First-principles data

formula & theory & remark & result \\
\hline
non-crystalline Si$_{25}$Te$_{50}$Se$_{25}$ & r²SCAN+rVV10 & a learned potential made the glass & harmonic heat capacity (500 K) 0.267 J/(g K); harmonic heat capacity (600 K) 0.270 J/(g K) \\
amorphous Ge36As30Te34 & r²SCAN+rVV10 & a learned potential made the glass; its conductivities tend to be high & Cahill-Pohl minimum thermal conductivity at 300 K 0.34 W/(m K); Cahill-Pohl minimum thermal conductivity at high temperature 0.34 W/(m K); longitudinal speed of sound 2.72 km/s; transverse speed of sound 1.54 km/s \\